{"compound": "ZrSiO4", "space_group": "I41/amd", "system": "P migration by the interstitial mechanism, path: the lowest for long-range travel along one line, charge -1", "method": "HSE06", "remark": "not checked against measurements", "migration barrier [eV]": 0.86}
{"compound": "an O vacancy in a stack of amorphous Al2O3 between Mo(110) electrodes", "system": "7.4 Å from the electrode's outer plane at interface 1, in the amorphous Al2O3, at a site bonded to 3 Al, 8.9×10¹³ per cm²", "method": "HSE06", "remark": "one site in one model", "defect charge q for the Fermi level at that of the electrode [e]": 2, "number of electrons the electrode gains from the defect, from Bader analysis": 0.68, "smallest Al-Al separation across the vacancy [angstrom]": 3.09}
{"compound": "Ir_5 cluster supported on a MoS₂ monolayer", "system": "lowest-lying isomer found, unreacted with the support", "method": "r²SCAN+rVV10", "remark": "this method missed its lab check; rests on an intact structure that is metastable against reacting with the surface", "energy cost of dividing into two surface-bound clusters with 3 and 2 atoms [eV]": 3.39}
{"compound": "2H-AlN", "system": "Nᵢ–Nᵢ, charge-state-specific ground-state geometry", "method": "r2SCAN", "remark": "not checked against measurements", "Ω_rel for q = +1 with EF at the valence-band maximum [Å3]": 18.7, "relaxation volume (charge state +1, electron reservoir at the CBM) [Å3]": 25.5, "gradient of formation energy against tensile biaxial strain, (001) plane, charge +1, p-type limit (EF at VBM) [meV/%]": -455, "dE_f/dε for uniaxial stress ∥ [100] (ε > 0 in tension, q = +1, EF = E_VBM, min. over orientations) [meV/%]": -249, "maximum strain derivative of the defect formation energy over orientations, uniaxial tension along [100], charge state +1, Fermi level at the VBM [meV/%]": -13}
{"compound": "hexagonal close-packed Ru", "system": "Ta_Ru center", "method": "PBEsol", "remark": "this method missed its lab check", "formation energy change ΔE_form for a -1.5% hydrostatic change in cell volume [meV]": 132, "formation energy change ΔE_form for a +1.5% hydrostatic change in cell volume [meV]": -128, "change in defect formation energy at -2% biaxial strain in the (001) plane [meV]": 222, "change in defect formation energy at +2% biaxial strain in the (001) plane [meV]": -202, "ΔE^f (σ ∥ [100], ε = -1%) [meV]": 38, "ΔE^f (σ ∥ [100], ε = +1%) [meV]": -38}
{"compound": "tin silicate model compound Si(OH)₃-OSn(OH)₃ undergoing Si–O cleavage by HF₂⁻ in aqueous medium", "system": "explicit solvation by 3 further H2O, 1 mol dm⁻³ etchant, by an associative mechanism", "method": "ωB97M-V/SMD//B3LYP-D4", "remark": "this method missed its lab check; in ωB97M-V/SMD it lies below a neighboring minimum, so is no barrier from that side; includes the metal's uptake of water; the metal may hold too few waters; forms with a further bridge, which can be much lower, were left out", "Gibbs energy ΔG of transition state 2 (transfer of hydrogen) relative to the infinitely separated reactants at 25 °C [kJ mol⁻¹]": -22.4}
{"compound": "α-quartz SiO₂(0001) with 9.7 × 10¹⁴ F atoms/cm²", "system": "etch step (*O)2SiF2 + CF4(g) → (*O)SiF3 + *OCF3 (CF4 breaking the Si-O back bond), lateral cell size: 1.44 nm²", "method": "HSE06-D3(BJ)//r²SCAN+rVV10 with a ωB97M-V cluster correction", "remark": "r2SCAN+rVV10 missed its lab check on barriers", "ΔE‡ relative to the adsorbed reactants [eV]": 4.09, "E(TS) − E(separated reactants) [eV]": 3.95, "activation energy of the reverse reaction [eV]": 2.31, "largest energy rise from any state to a later one on the reaction profile (overall barrier) [eV]": 4.09}
{"compound": "surface reaction MoCl₄(ads) + H(ads) → MoCl₃(ads) + HCl(ads) on Mo(110) bearing 5.3 preadsorbed H per nm²", "system": "periodic surface cell of 1.12 square nanometres", "method": "harmonic transition-state theory on optB88-vdW//rev-vdW-DF2", "remark": "the same calculation in rev-vdW-DF2 missed its lab check on clean surfaces' barriers; it may split as it lands; no saddle, and the path may rise further; may be too fast, as any rise to the separated fragments isn't counted", "log10 of the forward reaction rate per site in s⁻¹ at unit coverages and 200 °C": -12.6, "log10 of the forward reaction rate per site in s⁻¹ at unit coverages and 300 °C": -7.7, "log10 of the forward reaction rate per site in s⁻¹ at unit coverages and 400 °C": -4.4}
{"compound": "Al₂O₃(0001) (α phase, clean surface)", "system": "surface Al atom (bonded to 2 O, and to 2 F of the adsorbate; 0.9 Å above the adsorbate-free surface's top heavy atom) beside the adsorbed product of the step MoF6 → MoF5* + F*, adsorption density 0.73 nm⁻²", "method": "r²SCAN ΔSCF on r²SCAN+rVV10 geometries", "remark": "its lab check passed, but had no case like this; the product may have lower forms", "Al 2p3/2 chemical shift referenced to the substrate's own Al 2p3/2 line [eV]": 0.16, "ΔBE_initial(Al 2p3/2) vs. substrate peak [eV]": -0.44, "final-state contribution to the Al 2p3/2 core-level shift relative to the substrate peak [eV]": 0.60}
{"compound": "B1 MgO", "system": "Hf_Mg center, charge-state-specific ground-state geometry", "method": "HSE06", "remark": "the supercell may bias an open shell's anisotropy; not checked against measurements", "ε(+1/0) − E_VBM at ΔV/V = -1.5% (hydrostatic) [eV]": 6.378, "ε(+1/0) − E_VBM at ΔV/V = +1.5% (hydrostatic) [eV]": 6.342, "thermodynamic transition level +1/0 above the valence band edge for -2% biaxial strain on (001), in the most stable defect orientation [eV]": 6.310, "defect level E(+1/0) − Ev in the most stable orientation, uniaxially stressed along [110] to -1% strain [eV]": 6.313, "defect level E(+1/0) − Ev in the most stable orientation, uniaxially stressed along [110] to +1% strain [eV]": 6.285}
{"compound": "gaseous Sb(OEt)3⁻", "system": "doublet, anion of: triethoxoantimony", "method": "ωB97X-D3(BJ)", "net atomic charge of antimony in the Hirshfeld scheme [e]": 0.26, "least positive Hirshfeld charge on one ethoxo ligand [e]": -0.47, "most positive Hirshfeld charge on one ethoxo ligand [e]": -0.32, "Hirshfeld spin population ρ_spin(Sb)": 0.76, "lowest Hirshfeld spin population on one ethoxo ligand": 0.06, "highest Hirshfeld spin population on one ethoxo ligand": 0.10}
{"compound": "the reaction Ti(CH3C(CH2)CH3)(CH3)Cl2* → Ti(CH3)Cl2* + CH3C(CH2)CH3* on Al3Ti(110)", "method": "non-spin-polarized r²SCAN+rVV10//rev-vdW-DF2 in VASP", "remark": "the same calculation in rev-vdW-DF2 missed its lab check; these minima needn't be the lowest", "ETS − E_min, with min the local minimum just before the transition state [eV]": 0.213, "barrier of the reverse reaction from the nearest minimum on the product side of the transition state [eV]": 0.159}
{"compound": "C2 adsorbed on the Si-terminated Mo₃Si(110) surface", "method": "optB88-vdW//rev-vdW-DF2", "remark": "the same calculation in rev-vdW-DF2 missed its lab check", "E_f (vs. CH₄(g), H₂(g)) [eV]": 3.44}
{"compound": "diamond cubic Si", "space_group": "Fd3̄m", "system": "Nbᵢ center, total spin moment of 2 μB in the +1 charge state and 1 μB in the 0 charge state", "method": "r2SCAN", "ΔQ (+1/0) [amu^½ Å]": 0.98, "max. atomic displacement, +1/0 [angstrom]": 0.07}
{"compound": "gas-phase reaction Ge(NCO)4 → Ge(NCO)3 + NCO", "method": "PBE0-D3(BJ)", "Ge-L bond length in the reactant (L = leaving ligand, bound through N) [angstrom]": 1.796, "Wiberg-Mayer bond order to the leaving group (total)": 0.79, "relaxed force constant of the cleaved bond, before cleavage [N/m]": 343, "q_Bader(leaving ligand) in the reactant [e]": -0.60, "electronic dissociation energy to unrelaxed fragments [kJ mol⁻¹]": 419}
{"compound": "InGaZnO₄ with an amorphous structure", "system": "Zn atom (neighbours O at 1.97, 1.99 and 2.00 Å; H at 1.63 Å; nearest metal Zn at 2.71 Å; 1.63 Å from the defect) at an O vacancy holding two H (charge +1; as two H on metals; the missing O was bonded to 1 Ga and 3 Zn; nearest metals Zn at 1.8 Å, Zn at 1.9 Å, Zn at 2.6 Å, Ga at 3.1 Å and In at 3.4 Å)", "method": "LAK on r²SCAN geometries", "remark": "a learned potential made the glass; the structure isn't a minimum in HSE06; the isotropic part lacks core polarization; this form is never the stable one in HSE06", "A_iso(⁶⁷Zn) [MHz]": 32.6, "zinc-67 principal hyperfine parameter A of smallest magnitude [MHz]": 29.3, "intermediate-magnitude principal component of the zinc-67 hyperfine interaction [MHz]": 30.3, "⁶⁷Zn hyperfine principal value (largest in magnitude) [MHz]": 38.3}
{"compound": "hydroxylated ZrO₂(1̄11) in the monoclinic phase, with 4.5 bridging OH/nm²", "system": "reaction O-H* + HfCp2Cl2 → O-Hf(C5H5)2Cl* + HCl (HfCp2Cl2 = dichlorobis(cyclopentadienyl)hafnium), 1.33 nm² periodic slab model", "method": "rev-vdW-DF2//r²SCAN+rVV10", "remark": "not checked against measurements", "reaction energy from the separated reactants to the separated products [eV]": -0.52}
{"compound": "COH* → CO* + H* on W(110)", "method": "rev-vdW-DF2", "remark": "this method missed its lab check", "forward activation barrier from the adsorbed reactant [eV]": 0.99}
{"compound": "hydrogen-terminated germanium (100)-(2×1) with one hydrogen atom at each end of every dimer", "system": "band of the bend of GeH bonded to three Ge (2 modes per cell) at the reacting site before the step Ge-H* + SiMe3(NMe2) → Ge-SiMe3* + HNMe2, slab model with a cell area of 1.3 nm²", "method": "r²SCAN+rVV10", "remark": "not checked against measurements; this method's intensities are noisy on Si and Ge, and weak ones by twofold or more", "per-cell infrared absorption intensity for light polarized normal to the surface [km/mol]": 0.1}
{"compound": "gas-phase reaction Ta(CH3O)5 → Ta(CH3O)3(HCHO) + CH3OH", "method": "CCSD(T)//PBE0-D3(BJ)", "remark": "the same calculation in ωB97M-V missed its lab check on main-group barriers", "single-step activation enthalpy at 298 K [kJ mol⁻¹]": 190.2}
{"compound": "gas-phase dissociative ionization e⁻ + Mo(PhEt)2 → Mo(PhEt)⁺ + PhEt + 2 e⁻", "system": "PhEt: ethylbenzene", "method": "ωB97M-V//ωB97X-D3(BJ)", "remark": "not checked against measurements", "0 K thermochemical limit for the reaction [eV]": 9.29}
{"compound": "*TiBr₃ → *TiBr₂ + *Br on C54-TiSi₂(111) (Si-terminated)", "method": "r²SCAN+rVV10//rev-vdW-DF2", "remark": "the same calculation in rev-vdW-DF2 missed its lab check", "forward activation barrier from the adsorbed reactant [eV]": 0.12}
{"compound": "Ga₂O₃ with an amorphous structure", "system": "O atom (bonded to 3 Ga; 2.91 Å from the defect) at an O vacancy holding one H (charge -1; as H on metal; the missing O was bonded to 3 Ga; nearest metals Ga at 1.7 Å, Ga at 1.9 Å, Ga at 2.3 Å, Ga at 3.4 Å and Ga at 3.6 Å)", "method": "r2SCAN", "remark": "such values missed their lab check; a learned potential made the glass; metals trap two of the electrons, and in HSE06 such forms are almost never as stable as charge +1", "¹⁷O quadrupole coupling C_Q (eQV_zz/h) [MHz]": 5.43, "quadrupolar asymmetry parameter ηQ": 0.60}
{"compound": "the reaction RhCl(PF3)2* + SiH3* → Rh(PF3)2* + SiH3Cl* on Si-terminated MnP-type RhSi(011) (axes b < a < c)", "method": "rev-vdW-DF2", "rhodium-chlorine distance in the activated complex (bond being broken) [angstrom]": 3.52, "length of the forming Cl-Si bond in the transition state [angstrom]": 2.14, "rigid-slab imaginary frequency at the first-order saddle point, given as a positive number [cm-1]": 12, "q_Bader(ads) at the TS [e]": -0.40, "ZPE correction to Ea,fwd [eV]": -0.01}
{"compound": "organosilicate glass (SiCOH) with one methyl group to three Si (modelled as Si30C10O55H30)", "system": "reaction Si-O + NH3 → Si-NH2 + H-O of one molecule with one Si-O bond, at one 1.63 Å bond picked for a low product, with the attacked Si bonded to 3 O and 1 C, and the leaving O to 2 Si at an angle of 151° to the bond", "method": "transition-state theory on r²SCAN+rVV10", "remark": "not checked against measurements; the glass is a bond-switching model; may be several orders of magnitude too high; no tunnelling or back reaction", "log10 of the rate constant in s⁻¹ from the pre-reaction complex at 25 °C": -10.9, "base-10 logarithm of the per-bond reaction rate in s⁻¹ under equilibrium with the gas phase (p = 1 bar, T = 25 °C)": -14.8}
{"compound": "the gas-phase reaction Al(CH3)BrCl → Al(CH3)Cl + Br", "method": "a collision-limit estimate on r²SCAN-D4//PBE0-D3(BJ) with Lindemann falloff", "remark": "not checked against measurements", "log₁₀ kub (s⁻¹), upper bound at T = 300 °C and p(N₂) = 100 Pa": -21.8}
{"compound": "the gas-phase dissociation Sb(NMe2)2 → Sb(NMe2) + NMe2", "method": "PBE0-D3(BJ)//ωB97X-D3(BJ)", "remark": "not checked against measurements; a ground state's spin is unsure", "bond strength (BDE, 0 K) [eV]": 1.99}
{"compound": "Si2ON2", "space_group": "Cmc21", "system": "interstitial Fe, with the pure elements as reservoirs", "method": "HSE06", "remark": "a lower state may be missing; a hybrid suits this metal reservoir poorly; not checked against measurements", "formation energy for EF in the middle of the band gap [eV]": 2.77, "thermodynamically stable charge state at EF = E_VBM + Eg/2 [e]": 1, "ΔEf(q = +2) with the Fermi energy at the VBM [eV]": -3.05, "ΔEf(q = +1) with the Fermi energy at the VBM [eV]": -0.53, "ΔEf(q = -1) with the Fermi energy at the VBM [eV]": 9.01, "ΔEf(q = -2) with the Fermi energy at the VBM [eV]": 14.73}
{"compound": "the aqueous oxidation of the Si-Ge bond of Si(GeH3)(OH)2-GeH3 (a cluster model of SiGe) by H2SO5", "system": "3 further explicit waters, etchant at 1 mol/L, its parts already together, one-step oxidation", "method": "PBE0-D3(BJ)/SMD//B3LYP-D4", "remark": "this method missed its lab check", "ΔGRC relative to isolated reactants (T = 25 °C) [kJ mol⁻¹]": 3.3, "relative free energy of the product complex (PC) at 25 °C, with the sum of the isolated reactants set to zero [kJ mol⁻¹]": -459.7}
{"compound": "gas-phase electron-impact dissociative ionization W(CO)₅ + e⁻ → CO⁺ + W(CO)₄ + 2e⁻", "method": "r²SCAN-D4//ωB97X-D3(BJ)", "remark": "not checked against measurements", "0 K thermochemical limit for the reaction [eV]": 15.91}
{"compound": "non-crystalline In–Ga–Zn oxide with [In]:[Ga]:[Zn] = 1:3:2", "system": "Ga atom (neighbours O at 1.78, 1.84 and 1.88 Å; nearest metal In at 3.11 Å; 1.77 Å from the defect) at an O vacancy (charge +1; the missing O was bonded to 2 Ga and 1 Zn; nearest metals Ga at 1.8 Å, Ga at 1.8 Å, Zn at 2.1 Å, Ga at 2.9 Å and Zn at 3.5 Å)", "method": "r2SCAN", "remark": "not checked against measurements; a learned potential made the glass; this method's Ga and In couplings were 30 to 70% too small in two measured radicals; the isotropic part lacks core polarization; this form is never the stable one in HSE06", "A_iso(⁶⁹Ga) [MHz]": 475, "⁶⁹Ga hyperfine tensor eigenvalue closest to zero [MHz]": 433, "⁶⁹Ga hyperfine principal value (intermediate in magnitude) [MHz]": 437, "largest-magnitude ⁶⁹Ga A-tensor principal component [MHz]": 556}
{"compound": "zinc-blende AlAs", "system": "V_As center, charge-state-specific ground-state geometry", "method": "HSE06", "remark": "not checked against measurements", "Ω_rel for q = -1 with EF at the valence-band maximum [Å3]": -25.4, "relaxation volume (charge state -1, electron reservoir at the CBM) [Å3]": -21.9, "biaxial strain coefficient of the defect formation energy ((001) plane, tensile positive), lowest value over all orientations, charge state -1, Fermi energy at the valence-band edge [meV/%]": 33, "biaxial strain coefficient of the defect formation energy ((001) plane, tensile positive), highest value over all orientations, charge state -1, Fermi energy at the valence-band edge [meV/%]": 310, "dE_f/dε for uniaxial stress ∥ [110] (ε > 0 in tension, q = -1, EF = E_VBM, min. over orientations) [meV/%]": 16, "maximum strain derivative of the defect formation energy over orientations, uniaxial tension along [110], charge state -1, Fermi level at the VBM [meV/%]": 152}